Calculated properties

ωB97M-V/SMD//B3LYP-D4 run on neutral aqueous hydrolysis of Si(OH)3–OSi(OH)3 (a cluster mimicking SiO2) at the Si–O bond, 3 further explicit waters, in pure water, associative path (remark: this method missed its lab check) finished: Δ‡G at 25 °C (greatest increase from the reactants or any preceding local minimum) = 82.0 kJ mol⁻¹, log10 k (Eyring, per bond, k in s⁻¹, 25 °C, pure water) = -1.6
r2SCAN+rVV10 run on adsorbed titanium atom on freestanding single-layer arsenene (β phase) (remark: depends on the cell's size; not checked against measurements) finished: binding energy of the free neutral atom to the sheet (positive if bound) = 3.88 eV
r2SCAN run on Mo3Al (space group Pm-3n), Mo-Al divacancy (remark: this method missed its lab check on diffusion in compounds) finished: effective energy of formation of the defect at 300 °C, stoichiometric crystal = 6.40 eV
rev-vdW-DF2 run on one Sn-for-Si substitution 1.5 Å deep in CoSi2(111) with Si termination (remark: this method missed its lab check on pure metals; the thin clean slab is slightly more stable with its upper planes slid; metastable, as the impurity lies lower away from the site) finished: E_sub (Sn replacing Si, solid α-Sn and solid Si references) = 1.75 eV, ΔE_seg (this site minus the equivalent site at 6.1 Å depth) = 0.05 eV
scalar-relativistic r2SCAN run on pair of neutral H and Sb atoms in vacuum, lowest electronic state found, classical scattering by the repulsive part of the potential, by centre-of-mass energy (remark: not checked against measurements) finished: diffusion cross section at 100 eV = 1.18 Å², diffusion cross section at 300 eV = 0.550 Å², diffusion cross section at 1000 eV = 0.204 Å², diffusion cross section at 3000 eV = 0.0654 Å²
scalar-relativistic r2SCAN run on pair of neutral Na and Xe atoms in vacuum, lowest electronic state found, relative to the separate atoms (remark: not checked against measurements) finished: energy relative to the separated atoms at R = 1.2 Å = 51.10 eV, energy relative to the separated atoms at R = 1.3 Å = 36.93 eV, energy relative to the separated atoms at R = 1.4 Å = 27.15 eV, energy relative to the separated atoms at R = 1.5 Å = 20.07 eV, energy relative to the separated atoms at R = 1.6 Å = 14.80 eV, energy relative to the separated atoms at R = 1.8 Å = 7.924 eV
PBE0-D3(BJ)/SMD//B3LYP-D4 run on Si nitride Si-N bond cleavage by F⁻ (Si(NH2)2F-NHSiH3 cluster, water as solvent), 2 further explicit waters, etchant at 1 mol/L, associative path (remark: this method missed its lab check) finished: Int3 adduct free energy vs. free reactants (25 °C) = 22.6 kJ mol⁻¹, ΔG_IM4 relative to the sum of the isolated reactants (adduct, T = 25 °C) = 57.2 kJ mol⁻¹, Gibbs energy of the fifth transition state relative to the separated reactants (Si-N breaks and H transfer, 25 °C) = 60.2 kJ/mol, relative free energy of the product complex (PC) at 25 °C, with the sum of the isolated reactants set to zero = -17.3 kJ mol⁻¹
ωB97M-V/SMD//B3LYP-D4 run on H3PO4 attack on SiH(NH2)2–NHSiH3 (molecular model of hydrogen-rich SiN_x or polysilazane) in water with cleavage of the Si–N bond, 3 further explicit waters, etchant at 1 mol/L, associative path (remark: this method missed its lab check; the change with temperature is unreliable; probably overstates the barrier, as another protonated group would leave first; ωB97M-V's Si-N barriers are far below those from measured etch rates) finished: Δ‡G at 80 °C (greatest increase from the reactants or any preceding local minimum) = 24.7 kJ mol⁻¹, log10 of the reaction rate per bond in 1/s from the Eyring equation at 80 °C with 1 M etchant = 9.2, Δ‡G at 160 °C (greatest increase from the reactants or any preceding local minimum) = 34.4 kJ mol⁻¹, log10 of the reaction rate per bond in 1/s from the Eyring equation at 160 °C with 1 M etchant = 8.8
r2SCAN+rVV10 run on β-Si3N4(0001) with 6.0 NH2 and 6.0 NH per nm², gain peak (mostly the antisymmetric C-H stretch of CH3 bonded to C) in the infrared difference spectrum (after less before, reacting groups only, field normal to the surface, 20 cm-1 line width) of the step N-H* + Si(nPr)Cl3 → N-Si(nPr)Cl2* + HCl, 1.5 nm² cell (remark: not checked against measurements; the product may have lower forms) finished: ΔIIR gained per cell (equal-height single line) = 25 km/mol
HSE06//r2SCAN+rVV10 run on rearranged, initially bare monoclinic HfO2(001) surface at an adsorbed HF coverage of 17.1 nm⁻², 1.05 nm² cell (remark: a rebuilt layer, which a real surface needn't reach) finished: ΔE_vac vs. the unmodified surface (referenced to the potential deep in the slab) = -1.08 eV
r2SCAN+rVV10 run on methanol on the bare GaAs(110) surface, coverage 0.74 per nm², intact finished: surface distortion energy = 0.12 eV, adsorbate deformation energy = 0.03 eV, interaction term of the adsorption energy, with adsorbate and surface in their deformed geometries = -1.19 eV, ΔEc,nl on adsorption (nonlocal dispersion term) = -0.17 eV, change in zero-point energy upon adsorption = 0.05 eV, highest harmonic wavenumber of the adsorbate = 3430 cm-1
scalar-relativistic r2SCAN run on pair of neutral He and Ca atoms in vacuum, lowest electronic state found, classical scattering by the repulsive part of the potential, Ca striking He at rest, by laboratory energy (remark: not checked against measurements) finished: stopping cross section due to elastic nuclear collisions at 1101 eV = 239 eV Å², stopping cross section due to elastic nuclear collisions at 3304 eV = 319 eV Å², stopping cross section due to elastic nuclear collisions at 11013 eV = 376 eV Å², stopping cross section due to elastic nuclear collisions at 33039 eV = 338 eV Å²
LDA run on wz-ZnO alloyed with Se at an anion fraction of 8.33%, stress-free, Zn48O44Se4 cell (remark: the same calculation in r2SCAN+rVV10 missed its lab check) finished: ε∞,⊥ = 5.41, ε∞,∥ = 5.65
r2SCAN ΔSCF on r2SCAN+rVV10 geometries run on clean W(110), Cl atom (in Cl3W; bonded to W, and to 2 W of the surface) of reacted WCl5 (split into Cl3W (on W) and 2 × Cl (on W)), coverage 0.88 per nm² (remark: its lab check passed, but had no case like this; other products may be lower) finished: binding energy of the Cl 2p3/2 photoemission line (zero at the Fermi level, calibrated using one measured line) = 199.51 eV
HSE06-D3(BJ)//r2SCAN+rVV10 run on amorphous SiO2 with a methylated surface, used as a model of SiOCH, having 2.8 Si-CH3 and 1.4 OH per square nanometer, HCOOH adsorbed, 1.45 nm² cell (remark: not checked against measurements; one patch of a glass that a learned potential made; the slab may have a lower form) finished: adsorption energy for molecular (undissociated) adsorption, negative if favourable = -0.77 eV
ωB97M-V with measured sublimation enthalpies and rev-vdW-DF2's formation energy of the solid run on reaction RuCl2(CO)3(g) + 3 [Al(CH3)2Cl]2(g) → RuAl2(s) + 4 Al(CH3)Cl2(g) + 3 CO(g) + 8 CH3(g) (remark: this method missed its lab check) finished: ΔH_rxn(298 K) = 14.99 eV
PBEsol + Boltzmann transport with a constant relaxation time run on eta2-CuAl (space group C2/m, monoclinic), r2SCAN structure, axes b < c < a (remark: the same calculation in r2SCAN missed its lab check on Hall coefficients for a constant mean free path) finished: low-field ordinary Hall constant at 295 K, averaged over field directions (positive if hole-like) = 0.715 ×10⁻¹⁰ m³/C
harmonic transition-state theory on r2SCAN+rVV10//rev-vdW-DF2 run on the reaction Al(N(CH3)2)2* + RhCl(PF3)2* → Al(N(CH3)2)2Cl* + Rh(PF3)2* on Al/Rh-terminated RhAl(110) (remark: the same calculation in rev-vdW-DF2 missed its lab check on barriers; only an estimate, as no saddle converged; further bonds break past the saddle) finished: log10 of the forward rate coefficient in s⁻¹ per surface site at 200 °C, for unit coverages of the reactants = 1.6, log10 of the forward rate coefficient in s⁻¹ per surface site at 300 °C, for unit coverages of the reactants = 3.6, log10 of the forward rate coefficient in s⁻¹ per surface site at 400 °C, for unit coverages of the reactants = 5.1, log₁₀(k_−1/s⁻¹), reverse step, per site with θ = 1 for each reacting adsorbate, T = 300 °C = -4.7
r2SCAN+rVV10 run on Si(100)-(2×1), with one H on each dimer atom, after adsorbing 5.1 HF per nm², 1.18 nm² cell (remark: a rebuilt layer, which a real surface needn't reach; from a provisional projection) finished: mean H-Si ICOHP for added hydrogen bonded to 1 Si = -6.08 eV, ⟨ICOBI⟩(H–Si), added H, CN_Si = 1 = 0.96
rev-vdW-DF2 run on Ti(NH2)I(ad) → Ti(HI)(NH)(ad) on TiN(100) (N/Ti-terminated) (remark: this method puts whole depositions too far uphill) finished: reaction energy with each species adsorbed separately = 2.66 eV
ωB97M-V//r2SCAN+rVV10 run on AlCl3 on an AlN(0001) slab with OH on three out of four top Al atoms and H2O on the others, coverage 1.00 per nm², intact (remark: not checked against measurements; the slab has an unscreened polarization field; the surface is metastable, as it has a lower form; a bond of the surface opens) finished: ΔE_ads relative to ½ Al2Cl6(g) = -2.21 eV
r2SCAN + a Boltzmann-Landauer line model run on polycrystalline bcc Mo interconnect line with a 1 nm nonconducting liner, trench twice as deep as wide, 295 K, diffuse walls, no grain boundaries (remark: not checked against measurements; some of the line model's inputs missed their lab checks) finished: resistance per length, 12 nm wide trench = 422 Ω/μm
r2SCAN-D4//ωB97X-D3(BJ) run on gaseous SnH2(OMe2), name: (dimethyl ether)dihydridotin (remark: not checked against measurements) finished: vertical ionization energy = 7.77 eV, IE_ad = 7.23 eV, adiabatic EA with the anion optimized to a complex of weakly interacting fragments = 0.87 eV, anion vertical detachment energy (anion consists of loosely bound fragments) = 1.54 eV
r2SCAN (VASP) run on silicon carbide (space group P63mc, hexagonal), substitutional N on the C site at the (4,4) quadruple Shockley stacking fault on the (0001) plane, 4H polytype, Zhdanov numbers counted towards the Si face, charge +1 finished: nitrogen Bader net charge at the nearest site to the fault plane = -2.3 e, minimum N–Si separation for the site nearest the fault plane = 1.908 angstrom, off-site shift Δr(N) at the site closest to the fault = 0.00 angstrom, net atomic charge of N from Bader analysis, far from the fault = -2.3 e, shortest N–Si bond length far from the fault = 1.908 angstrom, off-site shift Δr(N) at a site remote from the fault = 0.00 angstrom
HSE06 run on rutile SnO2 (space group P42/mnm), N on O's site, in its lowest form at each charge (remark: not checked against measurements) finished: V_rel (q = -1, EF = VBM) = 3.5 Å3, ΔV_rel (q = -1, EF = EC) = -5.3 Å3, strain derivative of the defect formation energy, dE_f/dε, for biaxial tension in the (001) plane, q = -1, EF at the VBM = -54 meV/%, strain derivative of the defect formation energy under uniaxial tension along [100], charge state -1, Fermi level at the VBM = -11 meV/%
rev-vdW-DF2 run on SiI3 adsorbed on Si-terminated ZrSi2(021) (axes c < a < b) (remark: some starts fell apart, so it may be short-lived) finished: d_min(Si_ads-Si_surf) = 2.31 angstrom, shortest I–Zr bond length between adsorbate and surface = 3.27 angstrom, longest I–Si bond in the adsorbed species = 2.56 angstrom
ωB97M-V//ωB97X-D3(BJ) run on MoFCl4⁻(g) → MoCl4⁻(g) + F(g) (remark: not checked against measurements) finished: energy of dissociation at 0 K = 4.52 eV
ωB97M-V//PBE0-D3(BJ) run on gas-phase reaction Ta(NtBu)(NMe2)3 + SiH4 → Ta(NtBu)H(NMe2)2 + SiH3(NMe2) (remark: not checked against measurements) finished: ΔH_rxn at 298 K = 45.9 kJ mol⁻¹, Gibbs free energy change of the reaction at 298 K and 1 bar = 30 kJ mol⁻¹, Gibbs free energy change of the reaction at 500 K and 1 bar = 18 kJ mol⁻¹, Gibbs free energy change of the reaction at 700 K and 1 bar = 6 kJ mol⁻¹
PBEsol run on wurtzite ZnO with 8.33% Na and 8.33% Al on the cation sublattice, stress-free, one quasi-random Zn40Na4Al4O48 cell (remark: not checked against measurements) finished: static dielectric constant perpendicular to c at fixed strain = 9.75, ε∥(0) for E ∥ c at fixed strain = 10.61
RPBE//rev-vdW-DF2 run on CO2* dissociation to CO* + O* on O/Ir(111) with an initial coverage of 9.7 O atoms/nm², 1.03 nm² cell (remark: the layer rearranges into a higher form than its reference, and a lower one may exist; the search may have missed a lower arrangement of the layer; the reactant is unbound in this method, so this means little) finished: activation energy (Ea) relative to the adsorbed reactant state = 2.45 eV
r2SCAN on r2SCAN+rVV10 geometries run on a-InGaZnO4 (6.9 OH/nm²), surface O atom (bonded to Zn and 2 Ga, and to Zn of the adsorbate; 0.6 Å below the adsorbate-free surface's top heavy atom) beside the adsorbed product of the step O-H* + ZnEt2 → O-ZnEt* + C2H6, coverage 0.86 per nm² (remark: one small patch, and a learned potential made the glass; the surface is metastable, as it has a lower form; the product may have lower forms) finished: O Bader charge (ground state) = -1.28 e, Bader charge on O in the core-hole state, including the charge of the hole = -0.80 e
PBEsol run on rutile-type TiO2 with 2 substitutional Al on the Ti sublattice and 1 vacancy on the O sublattice per 16-formula-unit cell, lowest arrangement found, (101) film strained 50% of the way to the lattice of MoO2, space group P1, the ideal rutile cell's axes, single domain at 0 K and fixed strain (remark: the same calculation in r2SCAN+rVV10 missed its lab check; the rutile cell can't hold a distortion that may lower it; for one orientation of the dopants; the cell is polar, so this may be a frozen ferroelectric's response; undoped rutile TiO2 comes out much too soft) finished: mean zero-frequency dielectric permittivity ε(0) = 117, static out-of-plane permittivity = 157, εa(0) = 92.4, static εr along b = 111, static dielectric constant along c = 147